Relaxed structures from a DFT study of these cases:
- an O vacancy with added H near the interface of orthorhombic Hf0.5Zr0.5O2(100) on amorphous SiO2
- an O vacancy near the interface of orthorhombic Hf0.5Zr0.5O2(100) on amorphous SiO2

They can include metastable forms and reference structures, such as a clean host or a free molecule. Learned potentials proposed many of the starting structures, and made any amorphous part.

A periodic cell (HHf25O173Si37Zr25, charge +2, net moment 1 μB), relaxed in r2SCAN:
261
Lattice="11.3069 0 0 0.0483 11.343 0 0 0 25.8547" pbc="T T T"
O 9.677 7.949 0.001
O 11.155 10.286 0.043
O 2.87 5.952 0.134
O 4.91 7.54 0.126
O 7.274 8.67 0.148
O 9.32 1.873 0.295
O 0.358 6.803 0.268
O 2.431 10.846 0.312
O 4.819 4.037 0.408
O 6.792 0.998 0.509
Hf 3.424 9.126 0.811
Zr 2.306 1.93 0.945
H 4.508 0.746 0.973
Zr 9.149 4.079 0.952
Hf 1.092 5.017 0.955
Zr 11.246 8.607 1.183
Zr 4.661 5.786 1.26
Zr 6.966 10.391 1.286
Hf 5.949 2.841 1.427
Hf 8.257 7.292 1.391
Hf 10.489 0.63 1.477
O 4.323 1.413 1.661
O 8.868 10.731 1.736
O 10.958 3.63 1.81
O 6.61 6.117 1.812
O 1.837 8.401 1.838
O 2.102 3.483 2.405
O 0.974 1.127 2.479
O 7.707 3.256 2.496
O 8.914 5.579 2.575
O 9.9 7.929 2.57
O 4.235 8.165 2.575
O 3.287 5.734 2.694
O 11.074 10.246 2.701
O 5.64 10.454 2.682
O 7.466 8.699 2.814
O 0.71 6.092 2.907
O 5.273 4.08 2.983
O 9.819 1.621 3.143
O 3.041 10.769 3.094
Zr 2.524 7.459 3.628
Zr 0.285 2.903 3.655
Zr 7.061 5.156 3.698
Zr 4.534 0.528 3.827
Zr 9.306 9.725 3.756
Hf 10.347 6.313 4.021
Hf 5.684 8.697 3.99
Hf 1.283 10.925 4.01
Hf 8.018 1.876 4.116
Hf 3.424 4.197 4.054
O 3.484 2.125 4.418
O 5.863 6.618 4.426
O 8.042 11.159 4.413
O 10.32 4.248 4.509
O 1.262 8.835 4.497
O 0.527 1.342 5.057
O 7.298 3.617 5.104
O 2.751 5.918 5.137
O 9.599 8.13 5.051
O 1.68 3.644 5.23
O 8.494 5.876 5.214
O 3.973 8.146 5.224
O 5.064 10.374 5.161
O 6.201 1.337 5.306
O 10.722 10.432 5.277
O 7.045 8.888 5.616
O 4.705 4.333 5.705
O 0.178 6.552 5.723
O 2.54 11.177 5.71
O 9.175 2.058 5.783
Zr 2.314 1.889 6.321
Zr 4.587 6.418 6.311
Zr 0.087 8.669 6.297
Zr 6.874 10.946 6.332
Zr 9.122 4.157 6.351
Hf 8.146 7.477 6.606
Hf 10.404 0.679 6.657
Hf 5.87 2.941 6.69
Hf 1.381 5.205 6.693
Hf 3.661 9.742 6.678
O 6.452 6.282 7.09
O 1.946 8.601 7.122
O 8.711 10.874 7.142
O 4.16 1.779 7.165
O 10.969 4.023 7.171
O 0.867 1.176 7.624
O 9.913 8 7.647
O 7.647 3.485 7.738
O 3.174 5.716 7.707
O 5.445 10.283 7.706
O 11.057 10.273 7.839
O 2.012 3.453 7.944
O 8.797 5.746 7.852
O 4.303 8.034 7.855
O 6.55 1.219 7.966
O 7.527 8.612 8.305
O 9.79 1.795 8.424
O 5.25 3.997 8.417
O 0.769 6.321 8.355
O 3.084 10.859 8.391
Zr 6.958 5.273 8.946
Zr 2.53 7.486 8.917
Zr 9.229 9.786 8.913
Zr 4.78 0.696 9.003
Zr 0.199 2.941 8.991
Hf 10.23 6.474 9.214
Hf 1.237 10.876 9.185
Hf 5.723 8.759 9.324
Hf 7.956 1.978 9.379
Hf 3.44 4.091 9.387
O 1.214 8.816 9.649
O 5.707 6.658 9.678
O 10.321 4.406 9.832
O 8.275 11.318 9.943
O 3.536 2.017 9.992
O 0.634 1.268 10.136
O 9.621 8.209 10.241
O 2.734 5.878 10.276
O 5.153 10.517 10.291
O 7.316 3.755 10.424
O 8.427 6.029 10.417
O 10.724 10.434 10.383
O 3.911 8.256 10.537
O 6.2 1.507 10.633
O 1.621 3.595 10.649
O 7.05 9.001 10.932
O 11.323 6.595 11.04
O 4.681 4.353 11.056
O 2.256 10.884 11.136
O 9.182 2.248 11.151
Zr 9.051 4.331 11.531
Zr 4.46 6.461 11.477
Zr 0.164 8.719 11.48
Zr 2.194 1.602 11.554
Hf 10.04 0.464 11.705
Zr 6.762 11.01 11.711
Hf 1.239 5.314 11.898
Hf 8.261 7.613 11.865
Hf 5.914 3.096 12.143
O 6.398 6.444 12.161
O 1.872 8.27 12.28
Hf 3.383 9.575 12.342
O 10.875 4.031 12.546
O 0.299 1.525 12.636
O 8.494 11.158 12.594
O 3.027 5.845 12.863
O 9.917 8.234 12.899
O 3.501 1 12.971
O 8.791 5.863 13.019
O 11.002 10.375 12.976
O 5.212 10.425 13.122
O 6.107 1.314 13.153
O 7.459 3.868 13.239
O 4.63 7.812 13.189
O 1.893 3.318 13.309
Si 0.278 2.908 13.459
O 7.306 8.361 13.53
O 4.531 3.455 13.582
Si 6.123 7.309 13.584
Si 4.824 0.539 13.814
O 0.819 5.901 13.809
Si 10.366 9.318 14.054
Si 7.822 5.206 14.176
O 2.722 9.91 14.185
Si 3.172 3.543 14.418
Si 2.302 6.16 14.361
O 6.502 6.091 14.627
O 0.345 8.738 14.823
O 10.978 2.665 14.885
O 2.908 4.919 15.21
O 2.587 7.485 15.206
Si 1.909 8.962 15.201
O 9.231 9.617 15.162
O 4.778 0.697 15.432
O 2.871 2.367 15.486
O 8.693 4.984 15.507
O 0.343 0.265 15.979
Si 11.034 1.734 16.215
Si 4.105 1.849 16.393
O 9.55 7.341 16.435
O 5.067 3.163 16.568
Si 9.244 8.925 16.65
O 9.498 1.529 16.673
Si 9.429 5.761 16.743
O 1.824 9.567 16.714
O 10.823 4.994 17.05
Si 0.566 10.483 17.162
O 0.554 2.601 17.297
O 7.51 3.073 17.373
O 10.488 9.647 17.419
O 7.825 9.108 17.457
Si 6.045 3.571 17.796
O 3.643 1.408 17.884
Si 8.707 2.167 17.93
Si 11.12 3.79 18.11
O 8.653 5.576 18.13
O 6.107 5.145 18.206
O 0.874 11.308 18.52
O 9.774 3.099 18.732
O 8.061 0.987 18.81
Si 7.106 8.88 18.92
Si 7.366 5.787 19.047
O 5.55 2.713 19.077
O 5.483 9.014 19.155
O 0.76 4.293 19.292
Si 4.23 1.824 19.354
O 7.35 7.356 19.373
O 1.316 6.876 19.677
O 7.779 9.946 19.935
Si 0.316 10.923 19.986
Si 8.446 0.04 20.055
O 4.642 0.474 20.117
O 0.56 9.349 20.132
O 10.07 11.21 20.11
Si 1.199 5.403 20.342
O 3.296 2.63 20.429
O 7.518 4.987 20.445
O 3.094 8.723 20.399
Si 1.573 8.203 20.575
Si 4.702 8.756 20.57
O 2.645 5.076 20.972
O 0.988 0.45 21.127
O 5.114 4.32 21.233
O 5.175 7.378 21.296
O 8.024 0.786 21.412
Si 3.595 3.88 21.447
O 0.158 5.478 21.595
Si 4.658 0.101 21.692
Si 6.626 4.55 21.714
O 5.093 9.887 21.674
O 1.134 7.857 22.111
O 7.244 3.195 22.337
O 3.245 0.308 22.406
Si 1.685 0.622 22.548
O 5.683 1.04 22.517
Si 7.195 1.594 22.497
O 6.537 5.738 22.828
Si 0.449 6.539 22.781
Si 5.456 6.945 22.823
O 3.425 3.633 23.056
O 1.429 2.098 23.17
O 4.086 6.541 23.583
O 10.408 6.726 23.656
O 6.091 8.197 23.673
O 1.159 10.912 23.661
O 1.583 6.031 23.819
O 7.888 1.264 23.94
Si 2.539 2.822 24.134
Si 2.811 6.777 24.561
O 3.314 1.718 25.027
O 2.621 8.339 25.004
Si 10.206 6.417 25.24
Si 5.865 8.577 25.195
Si 1.105 11.092 25.24
Si 7.874 1.815 25.421
O 1.857 3.567 25.481
O 10.71 4.784 25.551
O 7.385 3.336 25.737
O 5.227 9.996 25.735
O 0.603 1.228 25.801
O 8.657 5.835 25.784

A periodic cell (HHf25O173Si37Zr25, charge +3), relaxed in r2SCAN:
261
Lattice="11.3069 0 0 0.0483 11.343 0 0 0 25.8547" pbc="T T T"
O 0.654 1.073 0.026
O 2.959 5.866 0.05
O 11.314 10.103 0.091
O 6.803 1.039 0.183
O 5.041 7.616 0.163
O 7.365 8.804 0.205
O 2.618 10.881 0.219
O 9.386 1.839 0.256
O 5.041 4.144 0.321
O 0.335 6.485 0.362
Hf 3.654 9.143 0.907
Zr 9.222 4.02 1.022
Zr 0.068 8.44 1.244
Zr 2.372 1.488 1.253
Hf 6.052 2.816 1.297
Hf 1.462 5.046 1.324
Zr 4.751 5.799 1.256
Zr 6.83 10.626 1.277
Hf 10.427 0.508 1.428
Hf 8.314 7.339 1.353
H 4.371 1.701 1.625
O 8.784 10.726 1.748
O 11.068 3.865 1.796
O 6.691 6.153 1.775
O 1.967 8.521 1.887
O 7.742 3.339 2.406
O 5.273 10.119 2.424
O 0.779 1.092 2.505
O 2.111 3.259 2.496
O 3.131 5.53 2.533
O 8.945 5.592 2.594
O 4.24 7.85 2.603
O 9.921 7.895 2.562
O 6.401 1.114 2.727
O 11.051 10.171 2.694
O 5.307 4.088 2.914
O 0.767 6.254 2.937
O 7.497 8.669 2.872
O 2.975 11.28 2.856
O 9.765 1.699 3.028
Zr 0.238 2.857 3.674
Zr 7.115 5.13 3.661
Zr 2.521 7.389 3.69
Zr 9.281 9.677 3.739
Zr 4.7 0.516 3.76
Hf 7.967 1.813 4.04
Hf 5.716 8.579 3.953
Hf 1.26 10.915 4.013
Hf 3.517 4.08 4.054
Hf 10.317 6.322 4.057
O 5.869 6.538 4.418
O 3.663 2.074 4.485
O 10.38 4.269 4.505
O 1.367 8.866 4.486
O 8.098 11.107 4.473
O 0.543 1.296 5.038
O 7.321 3.559 5.032
O 5.104 10.329 5.035
O 2.827 5.824 5.07
O 9.616 8.095 5.056
O 1.727 3.564 5.22
O 8.52 5.834 5.223
O 3.992 8.099 5.232
O 10.763 10.397 5.267
O 6.235 1.279 5.363
O 7.029 8.815 5.617
O 2.586 11.127 5.625
O 9.221 2.022 5.713
O 4.755 4.285 5.707
O 0.27 6.559 5.682
Zr 2.35 1.831 6.327
Zr 9.128 4.085 6.347
Zr 4.615 6.367 6.319
Zr 0.106 8.651 6.314
Zr 6.904 10.876 6.343
Hf 8.153 7.434 6.63
Hf 10.395 0.651 6.66
Hf 5.883 2.884 6.702
Hf 1.398 5.148 6.676
Hf 3.676 9.698 6.651
O 10.984 3.992 7.145
O 6.47 6.244 7.092
O 1.961 8.585 7.117
O 4.172 1.748 7.195
O 8.729 10.841 7.156
O 0.88 1.132 7.597
O 9.936 7.957 7.64
O 7.653 3.436 7.713
O 3.175 5.681 7.672
O 5.436 10.242 7.664
O 4.31 7.994 7.848
O 11.065 10.234 7.841
O 2.026 3.411 7.938
O 8.806 5.699 7.851
O 6.561 1.165 8
O 0.78 6.271 8.33
O 7.535 8.593 8.291
O 9.794 1.774 8.4
O 5.258 3.959 8.42
O 3.087 10.83 8.354
Zr 2.541 7.443 8.915
Zr 9.246 9.746 8.932
Zr 4.788 0.654 9.014
Zr 0.213 2.906 8.989
Zr 6.966 5.225 8.956
Hf 10.246 6.422 9.212
Hf 1.253 10.829 9.186
Hf 5.727 8.711 9.323
Hf 7.965 1.933 9.398
Hf 3.453 4.035 9.402
O 1.222 8.768 9.643
O 5.719 6.617 9.672
O 10.321 4.361 9.815
O 3.553 1.975 10.007
O 8.319 11.287 9.964
O 0.647 1.228 10.116
O 9.627 8.162 10.234
O 2.747 5.833 10.264
O 5.172 10.47 10.273
O 7.321 3.709 10.417
O 8.433 5.986 10.417
O 10.741 10.39 10.385
O 3.915 8.213 10.528
O 1.629 3.555 10.64
O 6.215 1.455 10.666
O 7.066 8.968 10.916
O 11.332 6.552 11.027
O 4.687 4.312 11.067
O 2.266 10.838 11.128
O 9.193 2.216 11.154
Zr 9.049 4.295 11.534
Zr 4.457 6.423 11.481
Zr 0.16 8.674 11.481
Zr 2.191 1.555 11.559
Hf 10.028 0.419 11.704
Zr 6.751 10.959 11.741
Hf 1.253 5.283 11.901
Hf 8.258 7.574 11.862
Hf 5.902 3.045 12.176
O 6.391 6.431 12.155
O 1.865 8.217 12.281
Hf 3.362 9.527 12.38
O 10.887 4.01 12.507
O 0.292 1.494 12.624
O 8.484 11.132 12.608
O 3.033 5.823 12.877
O 9.907 8.201 12.893
O 3.48 0.946 12.984
O 8.78 5.827 13.023
O 10.998 10.336 12.969
O 5.195 10.381 13.134
O 6.085 1.268 13.193
O 7.446 3.839 13.245
O 4.617 7.791 13.189
O 1.897 3.287 13.295
Si 0.28 2.888 13.431
O 7.295 8.348 13.515
O 4.514 3.405 13.597
Si 6.113 7.295 13.579
Si 4.797 0.49 13.843
O 0.816 5.867 13.804
Si 10.341 9.293 14.05
Si 7.802 5.184 14.182
O 2.684 9.867 14.208
Si 3.155 3.498 14.437
Si 2.291 6.133 14.378
O 6.48 6.074 14.616
O 0.304 8.704 14.837
O 10.972 2.703 14.855
O 9.193 9.621 15.133
O 2.894 4.883 15.218
O 2.541 7.459 15.242
Si 1.859 8.938 15.239
O 4.708 0.616 15.461
O 2.825 2.317 15.494
O 8.65 4.982 15.527
O 0.282 0.308 15.964
Si 10.998 1.791 16.194
Si 4.042 1.778 16.42
O 5.027 3.075 16.536
O 9.46 7.372 16.457
O 9.445 1.641 16.604
Si 9.172 8.966 16.638
O 1.743 9.596 16.732
Si 9.353 5.79 16.766
O 10.756 5.05 17.08
Si 0.487 10.536 17.158
O 0.514 2.66 17.278
O 7.743 9.175 17.419
O 10.405 9.708 17.41
O 7.418 3.044 17.48
Si 5.939 3.583 17.771
O 3.597 1.383 17.937
Si 8.681 2.174 17.923
O 5.989 5.19 18.005
Si 11.071 3.829 18.112
O 8.553 5.589 18.14
O 0.715 0.078 18.495
O 8.157 0.883 18.727
O 9.738 3.111 18.736
Si 7.186 5.814 18.935
Si 7.083 8.945 18.91
O 5.355 2.887 19.111
O 0.717 4.353 19.282
O 7.142 7.378 19.254
O 5.512 9.282 19.269
Si 4.097 1.92 19.411
O 1.284 6.972 19.571
O 7.973 9.854 19.914
Si 8.494 0.014 20.037
O 0.517 9.411 19.985
Si 0.318 10.996 19.988
O 10.064 0.014 20.321
O 4.595 0.673 20.296
O 7.181 4.98 20.315
Si 1.209 5.51 20.254
O 3.079 8.824 20.314
O 3.072 2.71 20.419
Si 1.557 8.303 20.456
Si 4.664 8.937 20.623
O 2.7 5.232 20.811
O 1.156 0.377 21.128
O 7.824 0.763 21.277
O 5.174 7.554 21.318
Si 3.364 3.931 21.477
O 4.94 4.13 21.584
O 0.234 5.576 21.565
Si 6.492 4.53 21.692
O 4.885 10.035 21.815
Si 4.609 0.286 21.867
O 1.119 8.008 22.002
O 7.282 3.233 22.232
Si 7.227 1.641 22.442
Si 1.642 0.644 22.619
O 3.248 0.682 22.643
O 5.729 1.098 22.711
O 6.535 5.78 22.734
Si 0.501 6.689 22.705
Si 5.517 7.03 22.8
O 2.78 3.786 23.003
O 1.047 1.999 23.311
O 4.17 6.643 23.606
O 10.475 6.829 23.618
O 6.259 8.2 23.68
O 1.229 10.815 23.667
O 8.148 1.371 23.767
O 1.635 6.256 23.761
Si 1.864 3.118 24.152
Si 2.886 6.841 24.565
O 10.712 4.493 24.973
O 0.811 4.079 25.176
Si 10.323 6.386 25.168
O 2.701 8.349 25.15
Si 6.004 8.638 25.18
Si 1.189 10.972 25.25
Si 7.999 1.86 25.259
O 2.707 2.639 25.457
O 5.308 10.054 25.603
O 7.524 3.364 25.652
O 8.908 5.729 25.815
O 9.8 7.895 25.837

A periodic cell (HHf25O173Si37Zr25, charge +1), relaxed in r2SCAN:
261
Lattice="11.3069 0 0 0.0483 11.343 0 0 0 25.8547" pbc="T T T"
O 2.969 5.966 0.028
O 5.054 7.592 0.137
O 9.759 7.922 0.089
O 6.738 1.063 0.228
O 7.343 8.874 0.155
O 11.224 10.124 0.181
O 9.34 1.891 0.258
O 0.452 6.739 0.266
O 2.506 10.775 0.289
O 4.933 4.155 0.351
Hf 1.222 4.901 0.816
Hf 3.602 9.11 0.81
Zr 9.155 4.156 0.943
Zr 2.401 1.493 1.219
Hf 5.962 2.836 1.305
Zr 4.605 5.819 1.312
Hf 8.177 7.396 1.344
Zr 6.736 10.62 1.306
Hf 10.375 0.525 1.399
Zr 11.31 8.409 1.404
O 6.571 6.213 1.849
O 8.696 10.8 1.779
H 4.307 1.821 1.871
O 10.987 3.901 1.89
O 1.95 8.686 1.909
O 7.624 3.386 2.41
O 5.089 10.17 2.38
O 0.678 1.104 2.474
O 2.076 3.195 2.493
O 2.885 5.549 2.489
O 8.873 5.627 2.573
O 4.184 7.806 2.57
O 9.683 7.988 2.61
O 6.351 1.122 2.75
O 7.317 8.846 2.822
O 10.953 10.203 2.754
O 2.84 0.114 2.881
O 5.189 4.177 2.929
O 0.557 6.678 2.922
O 9.691 1.727 3.051
Zr 0.176 2.888 3.619
Zr 7.026 5.173 3.645
Zr 2.4 7.419 3.608
Zr 9.177 9.752 3.745
Zr 4.622 0.605 3.76
Hf 5.59 8.632 3.926
Hf 7.908 1.873 4.016
Hf 3.369 4.139 3.987
Hf 10.217 6.392 4.046
Hf 1.185 10.975 3.994
O 5.809 6.607 4.449
O 10.332 4.342 4.523
O 1.328 8.95 4.528
O 8.026 11.185 4.515
O 3.621 2.153 4.555
O 0.489 1.333 5.042
O 7.255 3.605 5.037
O 2.736 5.879 5.049
O 5.04 10.382 5.016
O 9.545 8.158 5.082
O 1.64 3.615 5.218
O 8.415 5.891 5.222
O 3.91 8.152 5.227
O 10.679 10.453 5.283
O 6.154 1.338 5.376
O 6.969 8.874 5.599
O 2.539 11.193 5.63
O 9.162 2.086 5.725
O 4.678 4.356 5.697
O 0.18 6.611 5.702
Zr 2.298 1.888 6.301
Zr 9.077 4.141 6.31
Zr 4.554 6.407 6.274
Zr 0.053 8.704 6.284
Zr 6.842 10.933 6.322
Hf 10.341 0.706 6.636
Hf 1.328 5.202 6.648
Hf 8.087 7.495 6.61
Hf 3.61 9.74 6.619
Hf 5.808 2.956 6.666
O 6.402 6.31 7.108
O 1.902 8.638 7.134
O 4.111 1.821 7.223
O 10.923 4.041 7.161
O 8.667 10.901 7.169
O 0.819 1.185 7.597
O 9.873 8.015 7.648
O 5.368 10.29 7.648
O 7.59 3.49 7.705
O 3.108 5.731 7.657
O 8.755 5.75 7.841
O 11.015 10.283 7.836
O 1.97 3.462 7.939
O 4.253 8.042 7.853
O 6.507 1.211 7.996
O 0.729 6.323 8.334
O 7.48 8.653 8.294
O 9.744 1.819 8.414
O 5.209 4.028 8.418
O 3.036 10.885 8.353
Zr 6.922 5.277 8.927
Zr 2.49 7.481 8.89
Zr 9.204 9.796 8.906
Zr 4.732 0.7 8.984
Zr 0.165 2.946 8.969
Hf 10.193 6.479 9.189
Hf 1.202 10.881 9.159
Hf 5.674 8.759 9.301
Hf 7.91 1.982 9.365
Hf 3.404 4.084 9.373
O 1.187 8.821 9.642
O 5.68 6.67 9.683
O 10.291 4.412 9.821
O 3.511 2.024 10.006
O 8.266 11.332 9.969
O 0.614 1.271 10.114
O 9.587 8.212 10.234
O 2.714 5.874 10.256
O 5.13 10.514 10.261
O 7.286 3.756 10.409
O 8.394 6.033 10.405
O 10.696 10.439 10.374
O 3.876 8.256 10.544
O 6.17 1.507 10.648
O 1.584 3.599 10.644
O 7.013 9 10.928
O 11.298 6.6 11.018
O 9.15 2.256 11.149
O 4.65 4.347 11.06
O 2.233 10.88 11.124
Zr 2.161 1.597 11.542
Zr 9.027 4.332 11.508
Zr 4.439 6.456 11.468
Zr 0.133 8.722 11.457
Hf 9.985 0.463 11.69
Zr 6.73 11.007 11.699
Hf 8.23 7.614 11.848
Hf 1.212 5.321 11.877
Hf 5.888 3.089 12.14
O 6.376 6.429 12.161
O 1.831 8.265 12.283
Hf 3.345 9.562 12.326
O 10.855 4.038 12.53
O 0.255 1.528 12.62
O 8.456 11.155 12.605
O 2.997 5.846 12.852
O 9.894 8.229 12.884
O 3.46 0.997 12.975
O 8.774 5.861 13
O 10.978 10.376 12.958
O 5.172 10.415 13.098
O 6.069 1.306 13.162
O 7.444 3.86 13.232
O 4.609 7.792 13.195
O 1.885 3.301 13.293
Si 0.266 2.915 13.434
O 7.282 8.351 13.526
O 4.516 3.448 13.594
Si 6.104 7.293 13.582
Si 4.784 0.523 13.806
O 0.79 5.89 13.8
Si 10.35 9.315 14.031
Si 7.818 5.198 14.16
O 2.703 9.896 14.186
Si 3.151 3.526 14.418
Si 2.273 6.151 14.351
O 6.503 6.08 14.629
O 0.321 8.743 14.819
O 11.023 2.7 14.885
O 9.215 9.611 15.138
O 2.879 4.907 15.2
O 2.549 7.472 15.21
Si 1.885 8.956 15.202
O 4.73 0.65 15.43
O 2.857 2.359 15.503
O 8.716 4.974 15.477
O 0.379 0.287 15.977
Si 11.082 1.763 16.204
Si 4.08 1.802 16.406
O 9.559 7.335 16.442
O 9.538 1.564 16.627
O 5.073 3.088 16.584
Si 9.245 8.925 16.623
Si 9.441 5.747 16.721
O 1.8 9.564 16.719
O 10.84 4.999 17.061
Si 0.556 10.503 17.165
O 0.589 2.623 17.302
O 7.513 2.987 17.416
O 7.814 9.105 17.402
O 10.467 9.676 17.399
Si 6.043 3.488 17.816
O 3.635 1.357 17.908
Si 8.76 2.125 17.923
Si 11.14 3.795 18.125
O 8.635 5.513 18.08
O 6.088 5.071 18.18
O 0.782 0.008 18.522
O 9.8 3.08 18.733
O 8.225 0.865 18.762
Si 7.139 8.85 18.875
Si 7.349 5.738 18.993
O 5.552 2.634 19.102
O 5.529 9.03 19.145
O 0.758 4.293 19.326
O 7.342 7.31 19.274
Si 4.224 1.755 19.39
O 1.495 6.812 19.714
O 7.893 9.846 19.898
O 0.69 9.291 19.963
Si 0.395 10.866 20.005
Si 8.588 11.29 20.046
O 4.619 0.408 20.169
O 10.154 11.117 20.266
O 7.501 4.965 20.397
Si 1.228 5.368 20.403
O 3.308 2.56 20.476
O 3.195 8.714 20.468
Si 1.669 8.183 20.559
Si 4.807 8.74 20.586
O 2.597 4.941 21.122
O 1.135 0.297 21.172
O 5.101 4.29 21.248
O 7.992 0.722 21.329
O 5.314 7.357 21.269
Si 3.612 3.778 21.536
O 0.134 5.558 21.593
Si 4.726 0.037 21.747
Si 6.631 4.517 21.676
O 5.256 9.85 21.687
O 1.117 7.936 22.074
O 7.28 3.158 22.236
Si 7.248 1.568 22.441
O 3.338 0.116 22.533
O 5.732 1.023 22.541
Si 1.772 0.444 22.636
O 6.602 5.683 22.807
Si 0.459 6.619 22.779
Si 5.57 6.929 22.809
O 3.525 3.466 23.135
O 1.573 1.908 23.285
O 4.165 6.581 23.518
O 10.443 6.804 23.684
O 6.26 8.141 23.666
O 1.16 10.747 23.71
O 8.063 1.317 23.825
O 1.642 6.114 23.754
Si 2.633 2.698 24.263
Si 2.893 6.825 24.494
O 2.745 8.363 24.988
Si 5.979 8.635 25.151
O 3.428 1.736 25.3
Si 7.933 1.874 25.303
Si 10.246 6.428 25.261
Si 1.113 10.942 25.298
O 1.833 3.565 25.402
O 10.687 4.781 25.483
O 7.453 3.389 25.64
O 5.263 10.046 25.555
O 0.646 1.091 25.841
O 8.647 5.892 25.791
